Computed values

* C₃N₃Nb₅W in P3m1, No. 156, -2.25% equibiaxial strain in (101̄0), other strain components zero: BEEF-vdW computed band gap 0.00 eV